With HSE06, we obtain for the Zn_La defect in A-La₂O₃ (charge -2, spin 1/2, about Cs symmetry, nucleus: La with 7 O at 2.34 to 2.76 Å, 6.16 Å from the atom with the most spin) (remark: this charge is never the stable one; the isotropic part lacks core polarization) a principal ¹³⁹La hyperfine value (smallest in size) of 30.3 MHz, a principal ¹³⁹La hyperfine value (middle in size) of 30.3 MHz and a principal ¹³⁹La hyperfine value (largest in size) of 30.9 MHz.

With PBE0-D3(BJ)/SMD//B3LYP-D4, we obtain for the aqueous In–Sb oxidation reaction between Br₂ and the InCl₂(H₂O)–SbH₂ molecular cluster model of InSb (3 further explicit waters, etchant at 1 mol/L, an alternative to the lowest path found, one-step oxidation) (remark: this method missed its lab check; the metal has fewer neighbors than in many solids, so may react far more easily than its film; the metal may hold too few waters; ωB97M-V's barriers on metals are below measured ones) a Gibbs energy barrier at 25 °C (largest rise from the reactants or any minimum reached first) of 16.6 kJ/mol.

With rev-vdW-DF2, we obtain for diffusion of the interstitial C in bulk tetragonal MoSi2 (remark: the same calculation in r2SCAN missed its lab check) a migration barrier of 0.38 eV.

With r²SCAN+rVV10, we obtain for the reaction Sc(en)* + 3 F* → Sc vacancy + ScF3(en)(g) (en = ethylenediamine) at a top Sc atom (originally bonded to 5 F) on ScF₃(100) slab at its fivefold-coordinated site (1.62 nm² cell) (remark: not checked against measurements; includes a rearrangement of the surface; the vacancy's form may be peculiar to r2SCAN+rVV10) a desorption energy of the etch product of 5.79 eV.

With HSE06 ΔSCF on r²SCAN+rVV10 geometries, we obtain for a Co atom (in C12H10Co2O6; bonded to 4 C and Co, and to O of the surface) of reacted dicobalt hexacarbonyl tert-butylacetylene (rearranged) on OH-terminated m-ZrO₂(-111) (4.5 bridging OH nm⁻²) (coverage 0.75 per nm²) (remark: not checked against measurements; other products may be lower; less sure for a transition metal in a compound) a core-level Co 2p3/2 binding-energy shift (relative to Co bonded to 5 C and Co in gaseous CCTBA) of -0.52 eV.

Calculations on the reaction IrCl3* + Si* → IrCl2* + SiCl* on Si-terminated IrSi(011) (axes b < a < c) precovered with 7.6 Si per nm² (1.57 nm² cell) with harmonic transition-state theory on optB88-vdW//rev-vdW-DF2 (remark: the same calculation in rev-vdW-DF2 missed its lab check on clean surfaces' barriers; an adsorbed state may be short-lived; it may split as it lands; the surface itself rearranges; may be too fast, as any rise to the separated fragments isn't counted) yield a log10 of the forward rate constant in s⁻¹ (200 °C, per site at unit coverages) of 3.2, a log10 of the forward rate constant in s⁻¹ (300 °C, per site at unit coverages) of 4.9 and a log10 of the forward rate constant in s⁻¹ (400 °C, per site at unit coverages) of 6.1.

With r²SCAN, we obtain for an In atom (bonded to 6 O at 2.06 to 2.25 Å) in amorphous In2O3 (defect-free, quenched sample 6) (remark: such values missed their lab check, which had only other elements; a learned potential made the glass) a quadrupole coupling C_Q of ¹¹⁵In of -121 MHz and a field-gradient asymmetry η of 0.09.

Calculations on an ordered monolayer of the thiol C6HF5S (R-SH → RS* + H*, R = pentafluorophenyl, H* on a surface anion) on bare monoclinic WO₃(001) substrate (3.69 molecules per nm², 2 per cell) with rev-vdW-DF2 (remark: this kind of calculation missed its lab check; such changes were mostly too negative; protons moved, so the layer isn't quite the equation's product) yield a change in work function on coating (the step in the vacuum level, with no band bending) of -0.21 eV.

Calculations on a surface O atom (bonded to H and Si, and to Al of the adsorbate; 0.1 Å below the adsorbate-free surface's top heavy atom) beside the adsorbed product of the step O-AlMe2* + N2O → O-AlMe(OMe)* + N2 (earlier: AlMe3 monomer binds at O-H and loses Me as CH4) on OH-terminated α-cristobalite SiO₂(101) bearing 4.9 single Si–OH groups per square nanometer (coverage 0.61 per nm²) with HSE06 ΔSCF on r²SCAN+rVV10 geometries (remark: its lab check passed, but had no case like this; the product may have lower forms) yield a core-level O 1s binding energy (from the vacuum level of the adsorbate-free surface, calibrated to one measured line) of 540.07 eV and a core-level O 1s binding-energy shift (relative to the substrate's own line) of 2.12 eV.

Calculations on the band of the rock of CH3 bonded to N (the 2nd highest in wavenumber of 3 such; one mode per cell) at the reacting site before the step NMe2* + H* → HNMe2 (earlier: HNMe2 dissociates at a bond to H) on bare Ru(0001) (1.0 nm² cell) with r²SCAN+rVV10 (remark: not checked against measurements) yield an infrared intensity (per cell, field normal to the surface) of 0.0 km/mol.

Calculations on the aqueous cleavage of the Si-C bond of Si(OH)2-CH2 in the ring Si(OH)2CH2(SiH2CH2) (a cluster model of SiC or SiCO) by HF (3 further explicit waters, etchant at 1 mol/L, associative path) with r²SCAN-D4/SMD//B3LYP-D4 (remark: this method missed its lab check) yield a Gibbs energy of the reactant complex relative to the separated reactants (25 °C) of 17.2 kJ/mol, a Gibbs energy of the first transition state relative to the separated reactants (Si-F forms and H transfer, 25 °C) of 58.2 kJ/mol, a Gibbs energy of the intermediate relative to the separated reactants (adduct, 25 °C) of 54.7 kJ/mol, a Gibbs energy of the second transition state relative to the separated reactants (Si-C breaks and 2 H transfers, 25 °C) of 83.9 kJ/mol and a Gibbs energy of the product complex relative to the separated reactants (25 °C) of -171.1 kJ/mol.

Calculations on the Si_Ga-Nᵢ complex in GaN (charge +1, spin 1/2, about Cs symmetry, nucleus: Si with 4 N at 1.69 to 1.78 Å, part of the defect, 2.61 Å from the atom with the most spin) with PBEsol on HSE06 geometries (remark: the isotropic part lacks core polarization) yield an isotropic ²⁹Si hyperfine coupling a of -102 MHz and an axial ²⁹Si hyperfine coupling b (A∥ = a + 2b) of -8.36 MHz.

With LAK on r²SCAN geometries, we obtain for Ti-doped Zn₂SnO₄ (P₄₁₂₂), 12.5% Ti_Zn, 3.1×10²¹ cm⁻³ (periodic array of neutral dopants, site beside 6 O, at the undoped r2SCAN lattice, no spin-orbit coupling) (remark: not checked against measurements) a computed band gap of the undoped host of 2.266 eV.

With LAK on r²SCAN geometries, we obtain for a Ga atom (bonded to 4 O; 2.33 Å from the defect) at an O vacancy with two H 3.9 and 4.1 Å away (charge 0; as two H on metals; the missing O was bonded to 3 Ga; the metals nearest to the vacant site are Ga at 2.1 Å, Ga at 2.1 Å, Ga at 2.8 Å, Ga at 2.9 Å and Ga at 2.9 Å) in a-InGaO (In:Ga = 1:5) (remark: such values missed their lab check; a learned potential made the glass; includes a lasting rearrangement of the glass; the sign means little, as η is near 1) a quadrupole coupling C_Q of ⁷¹Ga of -22.7 MHz.

With ωB97X-D3(BJ), we obtain for gaseous NiHBrCl2 (remark: spin-contaminated; a species has a lower, rearranged form) a dipole moment of 0.53 D.

With r²SCAN, we obtain for an O atom (bonded to 1 Ga and 2 Zn; 3.59 Å from the defect) at interstitial H (charge -1; as H on metal; nearest metals Ga at 1.5 Å, Zn at 2.2 Å, Ga at 2.7 Å, Ga at 3.0 Å and Ga at 3.3 Å) in a-GaZnO (Ga:Zn = 5:1) (remark: such values missed their lab check; a learned potential made the glass; usually not the lowest form at this charge; includes a lasting rearrangement of the glass) a quadrupole coupling C_Q of ¹⁷O of 5.24 MHz and a field-gradient asymmetry η of 0.46.